At the ωB97M(2)//PBE0-D3(BJ) level, the gas-phase reaction NbCl4(NHMe) → NbCl4 + NHMe (remark: not checked against measurements) shows a BDE at 298 K of 267.9 kJ mol⁻¹. According to ωB97M(2)//PBE0-D3(BJ), the gas-phase reaction TiF2(OH)2 → TiF(OH)2 + F has a BDE at 298 K of 554.7 kJ mol⁻¹. According to CCSD(T)//PBE0-D3(BJ), the gas-phase reaction GeH3(OiPr) → GeH2(OiPr) + H has a BDE at 298 K of 349.6 kJ mol⁻¹. At the PBE0-D3(BJ) level, the gas-phase reaction ZnMe(SiH3) → ZnMe + SiH3 shows a BDE at 298 K of 280.0 kJ mol⁻¹ and an entropy of reaction, ΔS_rxn (T = 298 K, P = 1 bar) of 141 J/(mol K).